First-principles data

Compound  Symmetry  Case  Functional  Remark  Result
InGaZnO₄ (amorphous, quench rate = 3 K/ps)  -  Zn atom (bonded to 3 O and 1 H; to 4 O without the defect; 2.04 Å from the defect) at interstitial H (charge -1; as H on metal; nearest metals Ga at 1.6 Å, Zn at 2.0 Å, Ga at 2.7 Å, Ga at 2.8 Å and Zn at 3.0 Å)  HSE06 on r2SCAN geometries  such values missed their lab check; a learned potential made the glass; usually not the lowest form at this charge  zinc-67 quadrupolar coupling C_Q 38.6 MHz
CH2 adsorbed on bare Ru(0001)  -  coverage 0.99 per nm², intact  rev-vdW-DF2  the same calculation in r2SCAN+rVV10 missed its lab check  binding energy to the surface (negative if bound) -4.72 eV
SrSn3  R-3m  r2SCAN structure  DFT (PBEsol)  -  resistivity–mean free path product for transport along a, constant-λ approximation 27.8 ×10⁻¹⁶ Ω m²; ρ₀λ product along c (constant mean free path approximation) 23.7 ×10⁻¹⁶ Ω m²; ρλ (constant λ, from direction-averaged σ) 26.3 ×10⁻¹⁶ Ω m²
[SbCl(OH)₃]⁻ in aqueous solution  -  seesaw geometry, singlet state  B3LYP-D4/C-PCM with 12 explicit outer waters  -  ⟨d(Sb–Cl)⟩ 3.049 Å; mean antimony–oxygen distance for coordinated OH⁻ 2.036 Å; total number of HBs donated to the outer solvating waters 3; number of hydrogen bonds donated to the solute by outer-shell water molecules 7
WHF₃⁺ formation from gas-phase WH₂F₃ (e⁻ + WH₂F₃ → WHF₃⁺ + H + 2e⁻)  -  -  B2GP-PLYP-D3(BJ)//ωB97X-D3(BJ)  not checked against measurements  thermodynamic energy threshold E_thr at 0 K 10.69 eV
one extra H2O molecule (intact or dissociated into two OH groups) in amorphous In-Ga-Zn-O (In:Ga:Zn = 5:1:6)  -  at a site beside a void where it rests at charge 0 as two hydroxyls, with O bonded to In at 2.16 Å, In at 2.23 Å, Zn at 2.42 Å, and O bonded to In at 2.17 Å, Zn at 2.19 Å, In at 2.25 Å, Fermi level at the conduction band minimum, against water vapour  DD-PBE0  a learned potential made the glass; not checked against measurements, and a related check on crystals missed; without dispersion; one site in one model  formation energy at charge 0 -0.78 eV
AlN (zinc blende, compensating vacancies: 2.08% of cation sites, 2.08% of N sites)  -  relaxed lattice, Al₄₇N₄₇ simulation cell  HSE06 on r2SCAN+rVV10 geometries  this method missed its lab check  calculated E_gap (counting any defect levels) 1.29 eV
rock-salt MgO with 1 Ba for Mg in 16 formula units  -  stress-free, space group Im-3m, pseudocubic axes a ≤ b ≤ c  r2SCAN+rVV10  not checked against measurements  unit cell parameter a 4.315 Å; cell length b 4.315 Å; c 4.315 Å; V/f.u. 20.08 Å³
GaMe3 adsorbed on W(110), with half a layer of O in threefold hollows (2×1)  -  coverage 0.88 per nm², reacted: split into GaC2H6 (on W) and CH3 (on W), 1 Ga-C bond opened  vdW-DF2  not checked against measurements; other products may be lower  adsorption energy of the reacted state relative to the gas-phase molecule (negative if exothermic) -0.87 eV
In-Ga-Zn oxide (amorphous, 10:1:1 metal atomic ratio)  -  In atom (with a share of the trapped electrons; neighbours O at 2.16, 2.17, 2.35 and 2.48 Å; nearest metal Zn at 2.57 Å; 2.58 Å from the defect) at interstitial H (charge -1; as a hydroxyl; nearest metals In at 2.6 Å, Ga at 2.6 Å, Ga at 2.8 Å, In at 2.8 Å and In at 3.1 Å)  r2SCAN ΔSCF  not checked against measurements; a learned potential made the glass; it may ionize in a larger cell; metals trap two of the electrons, and in HSE06 such forms are almost never as stable as charge +1; includes a lasting rearrangement of the glass; without the cell's charged background, about 0.2 eV higher per unit of positive charge  In 3d core-level binding energy shift relative to the In average in the defect-free film -0.08 eV
LuPdIn  P6̄2m, No. 189  -  r2SCAN + SOC + Boltzmann transport  the same calculation in r2SCAN missed its lab check  phonon-limited electrical resistivity along a at 295 K 57.2 uOhm cm; phonon-limited electrical resistivity along c at 295 K 26.4 uOhm cm; direction-averaged phonon-limited resistivity at 295 K 41.2 uOhm cm
V_O near the a-Al₂O₃/bixbyite-In₂O₃(001) interface  -  1.9 Å into the amorphous Al2O3 from interface 1, total charge 0, reaction: the O vacancy + H2 → 2 H on its cations  HISS  one path at one site in one model; not checked against measurements  energy of the final state with respect to the neutral site plus free H₂ -0.46 eV
In-Ga-Zn oxide (amorphous, 1:1:4 metal atomic ratio)  -  Zn atom (neighbours O at 1.91, 1.98 and 2.01 Å; nearest metal Zn at 2.84 Å; 1.88 Å from the defect) at an O vacancy (charge +1; the missing O was bonded to 1 Ga and 2 Zn; nearest metals Ga at 1.7 Å, Zn at 1.9 Å, Zn at 2.8 Å, Ga at 3.3 Å and Zn at 3.4 Å)  LAK on r2SCAN geometries  a learned potential made the glass; this form is never the stable one in HSE06  integrated s spin density within the atom's PAW sphere 0.034 electrons; p component of the local spin magnetization in the PAW sphere 0.044 electrons; spin-up minus spin-down d occupation in the atom's PAW sphere 0.007 electrons
wurtzite zinc monoxide  P6₃mc, No. 186  zinc–oxygen divacancy, charge +2, spin 1, about Cs symmetry, nucleus: Zn with 4 O at 1.94 to 2.01 Å, 2.01 Å from the atom with the most spin, mean of 2 alike, the higher in isotropic coupling's size of 2 such  HSE06 hybrid DFT  the isotropic part lacks core polarization  ⁶⁷Zn A-tensor principal value closest to zero -7.35 MHz; principal component of A(⁶⁷Zn) with the second-largest absolute value -10.9 MHz; principal component of A(⁶⁷Zn) with the largest absolute value -11.1 MHz
gas-phase dissociative electron attachment e⁻ + InHEt → InEt + H⁻  -  -  B2GP-PLYP-D3(BJ)//ωB97X-D3(BJ)  not checked against measurements  thermodynamic energy threshold E_thr at 0 K 0.79 eV
ZrO₂:Si (Pca2₁, Si on 6.25% of cation sites)  -  cell and ions relaxed to zero stress, single Zr₃₀Si₂O₆₄ SQS cell, single-domain state, 1 along the long axis, 3 along P measured from the fluorite phase  r2SCAN meta-GGA  not checked against measurements; the polar phase is strongly distorted; uncertain, as one strain is very soft  piezoelectric charge coefficient (d33) -2.9 pm/V; piezoelectric charge coefficient (d31) -6.5 pm/V; piezoelectric charge coefficient (d32) -1.7 pm/V; piezoelectric charge coefficient (d15) -19.7 pm/V; piezoelectric charge coefficient (d24) 11.1 pm/V
Cl on O's site in amorphous In-Ga-Zn oxide (In:Ga:Zn = 3:2:1)  -  Fermi level at the conduction band minimum, against ½Cl2 and ½O2  DD-PBE0  a learned potential made the glass; not checked against measurements; some of its traps are shallow in r2SCAN, and may ionise in a larger cell  standard deviation of the formation energy over sites, charge state -1 0.77 eV
clean Cu(111)  -  one impact of a neutral 35 eV Ar atom, incident along the normal, on a line that passes 0.71 Å from Cu at the top and 1.90 Å from Cu at the top, slab at 0 K  r2SCAN molecular dynamics  one trajectory, not a mean  peak depth of the impinging Ar relative to the slab's highest atom (negative on the vacuum side) -0.74 Å; closest-approach distance r_min of the projectile to any copper atom 1.38 Å; largest kinetic energy acquired by a recoiling Cu atom of the target 17.77 eV
the reaction Mo(OH)* → MoO* + H* on Mo(321)  -  -  rev-vdW-DF2  -  length of the breaking O-H bond in the transition state 1.33 Å; modulus of the imaginary harmonic frequency of the transition structure on a rigid slab 1498 cm-1; net QTAIM charge on the adsorbate in the transition state -0.55 e; ΔE_ZPE‡ for the forward reaction -0.19 eV
GaN(0001)–Al₂O₃ interface structure  -  Ga atom (bonded to 3 N at 1.87 Å; 2.2 Å from the defect's centre; 1.3 Å into the GaN from the interface at the Ga face (0001) of GaN) at an O vacancy (charge +2; 0.8 Å into the amorphous Al2O3 from the interface at the Ga face (0001) of GaN) in a stack  HSE06 ΔSCF  atoms' shifts narrowly missed their lab check; one small model of the interface; the glass has partly ordered; includes a wider rearrangement of the stack  defect-induced shift in the Ga 2p binding energy of the same atom 1.59 eV
the gas-phase ion-pair formation e⁻ + La(NH2)2 → La(NH2)⁺ + NH2⁻ + e⁻  -  -  CCSD(T)//ωB97X-D3(BJ)  not checked against measurements  thermodynamic energy threshold E_thr at 0 K 8.47 eV
TiN(111) slab capped by a complete O plane in place of the next N plane, with one O–H bond per three capping O atoms  -  C atom (in C3H9Si; bonded to 3 H and Si; one of 3 alike) of the adsorbed product of the step O-H* + SiMe3(NMe2) → O-SiMe3* + HNMe2, surface coverage 1.08 nm⁻²  PBEsol ΔSCF on r2SCAN+rVV10 geometries  not checked against measurements; an idealized termination; the product may have lower forms; the hole is probably overscreened in this small cell  C 1s BE shift from C attached to 3 H and one Si in TMSDMA vapor, after addition of the adsorbate-free substrate's work function -1.78 eV
heavily Sb-doped In₂O₃ (Ia-3) with 3.12% substitution on the In sublattice (9.5×10²⁰ cm⁻³)  -  periodic neutral impurity centers of point group -3, first coordination shell of 6 O, pristine r2SCAN lattice vectors, non-SOC calculation  r2SCAN meta-GGA  not checked against measurements; another form is close in energy, and other methods may prefer it  doping shift ΔEv of the lowest-energy component of the split VB edge -0.353 eV; VBM spectral weight (lowest split component) 9 %; shift of the second-lowest VBM sublevel (doped − undoped) -0.034 eV; Bloch spectral weight of the second level of the split VBM in order of increasing energy 85 %
RuTi  Pm3̄m, No. 221  H bound to the Ru vacancy, H coordinated by 1 Ru and 4 Ti, vacancy formation energy included, H referenced to H₂ gas and removed Ru to elemental Ru  PBEsol on rescaled r2SCAN geometries  not checked against measurements  E_sol (no ZPE) 2.16 eV; solution energy including r2SCAN zero-point energy 2.23 eV